Simulation summary

Calculations on the band of the antisymmetric Ge-H stretch of GeH2 bonded to two Ge (one mode per cell) at the reacting site after the step Ge2H6(g) → Ge2H5* + H* (at the two atoms of one dimer (bare Ge and bare Ge)) on otherwise H-terminated Si(001)-2×1 (slab model with a cell area of 2.4 nm²) with PBEsol (remark: not checked against measurements; the product may have lower forms) yield an IR intensity per cell with the field normal to the surface of 7.3 km/mol.